Computed values

* B1 Be2 H3 O5 (#1), 2D slab, 1-layer: HSE06+D3(BJ) (remark: doubtful) ionization potential (IP) 5.4 eV
* gamma-vanadium dihydride, W atom occupying a vanadium lattice site, 1 out of 16: AM05 (remark: doubtful: it includes the strain energy of another functional's geometry) substitution energy 1.4 eV
* (010) Al1 In1 N2 surface (#33), 10.0 Å thin film: AM05 ionization potential (IP) 5.3 eV
* W2Pt4Ni3, (100) film, about 8 Å thick (on the ordered crystal's own axes), with Pd for the outermost Ni: PBEsol density of states within about 0.2 eV of the Fermi energy 0.864 states/eV per atom
* C4 Si1 Ti1 W2 (#156), B atom occupying a C lattice site (next to 4 W), 1 out of 16: HSE06 (remark: doubtful: the average over energy may be far from the value at the Fermi level itself, and can even change the other way) density of states within about 0.4 eV of the Fermi energy 0.287 states/eV per atom
* (110) Ni2 Sc1 Zn1 surface (#123), 11.0 Å thin film: r2SCAN work function Φ 4.2 eV
* Br1 C4 I1 K2 N4 (#12): SCAN (remark: doubtful) harmonic mean of the directional hole effective masses 1.864 m0
* (11-20) C1 Ta1 Ti1 Zn1 surface (#160), 7.7 Å thin film: HISS+SOC calculated band gap 0.0 eV
* Nb1 W4 Zr1 (#216), Hf atom occupying a Zr lattice site, 1 out of 4: MS1 density of states within about 0.4 eV of the Fermi energy 0.576 states/eV per atom
* MgHfPt14 (P4/mmm), neutral Pt vacancy (site 1 of 5), 32-atom cell, from the pure elements: HSE06 (remark: doubtful: it includes the strain energy of another functional's geometry) formation enthalpy 1.1 eV
* Hf1 Pt1 S6 Sn1 (#149), 2D slab, 4 ML: rVV10 ionization potential (IP) 6.5 eV
* Cd1 Co1 O2 (#123): PBEsol net spin moment 0.8 μB/atom
* W2Mo2NbCrC6 (Cm): r2SCAN density of states within about 0.4 eV of the Fermi energy 0.332 states/eV per atom, GH 227.8 GPa, Young's modulus (Voigt–Reuss–Hill average) 562.2 GPa, formation energy referenced to the Amm2 phases of WMoCrC3 and WMoNbC3 1.724 meV per atom, polycrystalline Poisson's ratio ν (Hill average) 0.234, longitudinal acoustic velocity (polycrystalline average) 7.914 km s⁻¹
* ScIn2AlN4 (I-4): PET-OMat-S (machine-learned potential) heat of formation -0.7 eV/atom
* (101) Fe1 Ni1 Ti4 surface (#123), 11.3 Å thin film: PBEsol work function Φ 3.3 eV
* Bi2Te3-type indium sesquitelluride (#166), Ta atom occupying an In lattice site, 12.5% Ta substitution: r2SCAN+rVV10 density of states within about 0.4 eV of the Fermi energy 0.253 states/eV per atom
* HfPtPdCu (I-4m2), (100) surface, 4.0 Å film: r2SCAN work function Φ 4.5 eV
* C2 Ge8 Pb1 Si8 Sn1 (#1): GFN1-xTB (tight binding) V/N 21 A^3/atom
* Al2 N6 Sc3 Y1 (#12), neutral missing N atom (next to 2 Al and 4 Sc), 36 atoms per supercell: r2SCAN average nearest-neighbor outward relaxation at the defect site 0.095 Å, largest host-atom relaxation distance 0.177 Å
* (001) Au1 Sn1 surface (#62), 5.6 Å thin film: HSEsol (remark: doubtful) work function Φ 4.4 eV
* Sn3Ge11 (R3m), Al substituting for Sn (site 2 of 3), 1 in 9: LDA density of states within about 0.4 eV of the Fermi energy 0.111 states/eV per atom
* Rb3VCO8 (Cm), neutral O vacancy (site 5 of 6), 26-atom cell: HSE06 largest host-atom relaxation distance 0.829 Å
* Mo3 Nb1 S8, neutral missing Mo atom (site 3 of 3) in a sheet, 36 atoms per supercell: GFN1-xTB (tight binding) density of states within about 0.4 eV of the Fermi energy 0.567 states/eV per atom
* ferroelectric lithium metatantalate, Pt atom occupying a Li lattice site, 1 out of 8: r2SCAN cell parameter a 5.167 Å, lattice constant c 13.90 Å, mean dopant-site bond length (CN = 6) 2.351 Å, atomic volume change ΔΩ/Ω0 2.296 %
* Ba2 O6 Sn1 Ti1 (#225), N atom occupying an O lattice site, 1 out of 24: PBEsol calculated width of the largest electronic gap close to EF 2.308 eV
* MoO2Cl2, F substituting for O (site 2 of 2) in a sheet, 1 in 8: HSE06 (remark: doubtful: the result may have an error that comes from the set-up or the analysis) max. atomic spin moment ms 0.258 μB
* Po2 S1 Se1 Zn4 (#121): PBEsol K0 54 GPa
* (101) Hf1 Si3 Ta4 surface (#140), 11.3 Å thin film: TM work function Φ 4.2 eV
* In5 S2 Se1 Te2 (#166): PBEsol (remark: doubtful) density of states within about 0.2 eV of the Fermi energy 0.416 states/eV per atom
* Ag1 Bi3 Br2 O4 (#38): HSE12 calculated minimum vertical band gap 3.462 eV
* (100) Br3 Cl1 Mg1 Rb2 surface (#71), 12.5 Å thin film: r2SCAN electron affinity (EA) 1.6 eV
* Sc2Se3 (R-3m): r2SCAN+rVV10 calculated minimum vertical band gap 2.185 eV [lab value: Sc2Se3 (Fddd): band gap = 2.13 eV]